[MACE-MPA-0 (machine-learned potential)] Zr2V3Pt (P63/mmc), neutral Pt-on-Zr antisite, 36-atom cell, from the pure elements: defect formation energy = -0.69 eV
[DFT-LDA] Ti4VPd3 (P4/mmm), (110) surface, 6.1 Å film (remark: doubtful: the average over energy may be far from the value at the Fermi level itself, and can even change the other way): density of states within about 0.2 eV of the Fermi level = 1.271 states/eV per atom
[HSE06 hybrid DFT] AlCu2InTe4 (I-4, No. 82), (1 0 0)-oriented surface, 15.2 Å thick: ionization potential = 5.19 eV
[HSE06 hybrid DFT] Ir5MgW4 (P4/mmm, No. 123), (1 1 0)-oriented surface, 3.9 Å thick: theoretical band gap = 0.00 eV
[vdW-DF2] KPtRbTe2 (Imm2, No. 44), (1 0 0)-oriented surface, 4.0 Å thick (remark: doubtful): work function = 3.39 eV
[SCAN+rVV10] Ca2Pd3PtSi4 (P-4m2, No. 115), neutral platinum on the palladium site (5-fold site), 40-site supercell: density of states within about 0.4 eV of the Fermi level = 0.428 states/eV per atom
[PET-OMat-S (machine-learned potential)] MgO3Zn2 (Pm, No. 6), substitutional mercury impurity at the zinc site (site 4 of 4), 1 out of 16: substitution energy = 2.81 eV
[HSE06 hybrid DFT] Mo3N5Nb2 (P-6m2, No. 187): density of states within about 0.4 eV of the Fermi level = 0.373 states/eV per atom
[r2SCAN meta-GGA] MnTa2W, film, in (100) orientation,, ~9 Å thick ({110} of the parent cubic lattice), outermost Mn replaced by Cu: density of states within about 0.2 eV of the Fermi level = 0.718 states/eV per atom
[DFT (PBEsol)] Ga2PdSc4Zn, film, in (11-20) orientation,, ~9 Å thick ({110} of the parent cubic lattice), outermost Ga replaced by In: work function = 3.82 eV
[BEEF-vdW] Mo2FeB2 (molybdenum iron boride) (P4/mbm, No. 127), substitutional gallium impurity at the boron site, 1 out of 12: density of states within about 0.4 eV of the Fermi level = 0.573 states/eV per atom, spin polarisation near the Fermi level = -16.71 %, net spin moment of the cell = 11.69 μB, largest spin moment on one atom = 1.862 μB
[PET-OMat-S (machine-learned potential)] Au4Cu3 (I4/mmm, No. 139): volume = 15.3 Å³ per atom